HLE16 predicts that the (001) surface of MgV4S8 (space group F-43m) (14.6 Å film) has an IP of 7.4 eV.
PBEsol predicts that a film with its surfaces parallel to the (10$\bar{1}$0) planes of VTl$_{2}$AgCl$_{6}$ (around 12 Å in thickness, indices relative to the ordered structure's axes, outermost Cl exchanged for F) has an E$_{vac}$ − E$_{F}$ of 4.5 eV.
BEEF-vdW predicts that rhombohedral NiRuWSi$_{3}$ (11$\bar{2}$0) (space group R3m) (7.8 Å thick) has an E$_{vac}$ − E$_{F}$ of 5.0 eV.
AM05 predicts that monoclinic Ca$_{5}$Sr$_{2}$Ba$_{5}$ (space group C2/m) has a DOS near E$_{F}$ (about ±0.4 eV) of 1.228 states/eV per atom.
LDA predicts that a neutral sulfur vacancy defect (v$_{\mathrm{S}}$) (site 3 of 6) in rhombohedral Zn$_{2}$Cd$_{5}$S$_{6}$Se (space group R3m) (42-atom cell, chemical potentials of the pure elements) (remark: doubtful: it includes the strain energy of another functional's geometry) has an E$_{f}$ of 3.2 eV.
r2SCAN+rVV10 gives a neutral tantalum antisite on the vanadium site (Ta$_{\mathrm{V}}$) in cubic Fe$_{4}$VTa (space group F$\bar{4}$3m) (24-atom host supercell) a DOS near E$_{F}$ (about ±0.4 eV) of 0.756 states/eV per atom, a spin polarization P close to the Fermi level of 30.21 %, a total magnetization of the cell of 35.68 μB and a largest atomic spin magnetic moment of 2.319 μB.
PBEsol predicts that orthorhombic AlCuNi (space group Cmcm) has a DOS near E$_{F}$ (about ±0.2 eV) of 0.284 states/eV per atom.
PBEsol predicts that rhombohedral Ni$_{7}$Ta$_{6}$ (space group R$\bar{3}$m) has an enthalpy of formation of -0.3 eV per atom.
PBEsol predicts that the (010) surface of V3W3Mo2 (space group Immm) (8.7 Å film) has a DOS near E$_{F}$ (about ±0.2 eV) of 0.764 states/eV per atom.
r2SCAN predicts that a neutral tungsten vacancy defect (v$_{\mathrm{W}}$) in hexagonal CrMoW$_{2}$N$_{4}$ (space group P$\bar{6}$m2) (32-atom host supercell) has a DOS near E$_{F}$ (about ±0.4 eV) of 0.501 states/eV per atom.
r2SCAN gives an arsenic dopant on a sulfur site (As$_{\mathrm{S}}$) (next to 3 W) in orthorhombic VW$_{3}$S$_{6}$Se$_{2}$ (space group Imm2) (site fraction 1/12) a DOS near E$_{F}$ (about ±0.4 eV) of 0.442 states/eV per atom.
r2SCAN predicts that orthorhombic PdRbCsH$_{2}$ (space group Cmcm) has a bulk modulus B of 15 GPa.
r2SCAN+D3(BJ) predicts that a ruthenium dopant on a gallium site (Ru$_{\mathrm{Ga}}$) in rhombohedral GaS (space group R$\bar{3}$m) (site fraction 1/14) has a total magnetization of the cell of 1 μB and a largest atomic spin magnetic moment of 0.586 μB.
PBEsol gives a tantalum dopant on a hafnium site (Ta$_{\mathrm{Hf}}$) (site 2 of 2) in hexagonal SnGaHf$_{4}$N$_{2}$ (space group P$\bar{6}$m2) (site fraction 1/16) a DOS near E$_{F}$ (about ±0.4 eV) of 0.366 states/eV per atom.
r2SCAN gives a neutral indium antisite on the nickel site (In$_{\mathrm{Ni}}$) in cubic SnNiIn (space group F$\bar{4}$3m) (24-atom host supercell) a DOS near E$_{F}$ (about ±0.4 eV) of 0.331 states/eV per atom.
MACE-MPA-0 (machine-learned potential) gives orthorhombic ZnAgCu$_{5}$O$_{8}$ (space group Immm) a bulk modulus B of 121 GPa.
HSE06+D3(BJ) predicts that Ru substituting for In in β-InSe (space group P63/mmc) (1 in 16) (remark: doubtful) has a total magnetization of the cell of 0.500 μB and a largest atomic spin magnetic moment of 0.454 μB.
r2SCAN predicts that tetragonal HfGeO$_{4}$ (110) (space group I4$_{1}$/amd) (11.8 Å thick) has an electron affinity of 3.9 eV.
PBEsol predicts that a neutral germanium antisite on the copper site (Ge$_{\mathrm{Cu}}$) (5-fold site) in orthorhombic GaCu$_{2}$CaGe (space group Imm2) (25-atom cell, chemical potentials of the pure elements) has an E$_{f}$ of -0.5 eV.
HSEsol gives the (010) surface of VInF3 (space group C2/m) (8.0 Å film) an IP of 3.9 eV.
r2SCAN+rVV10 predicts that orthorhombic Al$_{2}$NiLu (space group Cmcm) has a calculated electronic band gap of 0.0 eV.
r2SCAN+D3(BJ) predicts that orthorhombic Pt$_{8}$Ba$_{4}$AsP$_{3}$ (space group C222) has a calculated electronic band gap of 0.0 eV.
vdW-DF-cx predicts that rhombohedral Cu$_{3}$Sr (11$\bar{2}$0) (space group R$\bar{3}$m) (6.2 Å thick) has a surface energy γ of 1.3 J/m².
LDA predicts that trigonal Ti$_{2}$C (space group R$\bar{3}$m) has a DOS near E$_{F}$ (about ±0.4 eV) of 0.662 states/eV per atom.